First-principles data

AgAu5 (space group Cmmm, #65), -1% [010] uniaxial strain by PBEsol => electronic DOS in a window of about ±0.2 eV centered on the Fermi energy 0.285 states/eV per atom, ΔE vs. the undeformed cell 0.348 meV/atom, uniaxial stress (tension positive) -0.490 GPa
Mo7Nb (space group P4/mmm, #123) by r2SCAN+D3(BJ)+SOC => electronic DOS in a window of about ±0.2 eV centered on the Fermi energy 0.482 states/eV per atom
Al2In3As4Sb (space group R3m, #160), same cell size and shape as Ga3Al2As4Sb by AM05 => electronic DOS in a window of about ±0.2 eV centered on the Fermi energy 0.058 states/eV per atom
TiMo (space group Fd-3m) by LAK => electronic DOS in a window of about ±0.2 eV centered on the Fermi energy 1.508 states/eV per atom, mean magnitude of the group velocity on the Fermi surface 3.856 10⁵ m/s
Sr4ZnTl (space group P4/mmm) by r2SCAN => electronic DOS in a window of about ±0.2 eV centered on the Fermi energy 0.766 states/eV per atom
InZnAuBa (space group R3m, #160) by PBEsol => electronic DOS in a window of about ±0.2 eV centered on the Fermi energy 0.744 states/eV per atom, mean magnitude of the group velocity on the Fermi surface 3.886 10⁵ m/s
ZnRh2Ba2 (space group R-3m, #166) by HISS (remark: doubtful) => electronic DOS in a window of about ±0.2 eV centered on the Fermi energy 0.413 states/eV per atom
NaRhF6 (space group R-3) by rMS-RPBEl (remark: doubtful: it relaxed to a cell whose proportions differ from the given one's by over 8%) => electronic DOS in a window of about ±0.2 eV centered on the Fermi energy 0.739 states/eV per atom, degree of spin polarisation around EF -100 %, largest on-site spin moment 1.192 μB
IrSc2Mg (space group P4/mmm, #123) by PBEsol => electronic DOS in a window of about ±0.2 eV centered on the Fermi energy 0.628 states/eV per atom, direction-averaged Drude plasma frequency 4.312 eV, unscreened plasma energy in the basal plane 4.074 eV, bare c-axis plasma frequency ωp,c 4.752 eV, directionally averaged resistivity–mean free path product 13.63 10⁻¹⁶ Ω m², bulk resistivity × MFP, basal plane 14.48 10⁻¹⁶ Ω m²
Ga4NSb3 (space group Pmm2, #25) by PBEsol => electronic DOS in a window of about ±0.2 eV centered on the Fermi energy 0.126 states/eV per atom
HgNaRb2F6 (space group Fm-3m, #225) by HSE06 (remark: doubtful: the average over energy may be far from the value at the Fermi level itself, and can even change the other way) => electronic DOS in a window of about ±0.2 eV centered on the Fermi energy 0.800 states/eV per atom
NiAs-type CrS (space group P63/mmc), on the lattice of NbS by HSE06 => electronic DOS in a window of about ±0.2 eV centered on the Fermi energy 0.275 states/eV per atom, degree of spin polarisation around EF 92.64 %, largest on-site spin moment 3.746 μB [experiment: unstrained CrS (C2/c): ordered moment = 3.4 μB (for Cr, 77 K)]
FeV3Nb2 (space group R-3m, #166), +3% isotropic strain within the (0001) plane by r2SCAN => electronic DOS in a window of about ±0.2 eV centered on the Fermi energy 0.777 states/eV per atom, ΔE vs. the undeformed cell 19.61 meV/atom, ⟨σ∥⟩ (tension positive) 6.978 GPa
rutile-type RuO2, +2% isotropic strain within the (110) plane by optB88-vdW => electronic DOS in a window of about ±0.2 eV centered on the Fermi energy 0.594 states/eV per atom
NiAg2Sr2O2Se2 (space group I4/mmm, #139) by AM05 => electronic DOS in a window of about ±0.2 eV centered on the Fermi energy 0.518 states/eV per atom, degree of spin polarisation around EF -53.05 %, largest on-site spin moment 0.326 μB
Ga2Rh2Ge (space group P-3m1, #164), same cell size and shape as Co2Ga2Ge by r2SCAN => electronic DOS in a window of about ±0.2 eV centered on the Fermi energy 0.325 states/eV per atom